RPBE ΔSCF on r2SCAN+rVV10 geometries predicts that a surface W atom (bonded to 10 W, and to Cl of the adsorbate; 0.1 Å above the adsorbate-free surface's top heavy atom; one of 2 alike) beside the adsorbed product of the step MoO2Cl2 → MoOCl2* + O* on uncovered (110) face of tungsten (adsorbed at an areal density of 0.88/nm²) (remark: its lab check passed, but had no case like this; the product may have lower forms) has a W 4f7/2 core-level binding energy relative to EF (calibrated against one experimental peak) of 31.25 eV and a W 4f7/2 relative binding energy (substrate line set to zero) of -0.15 eV.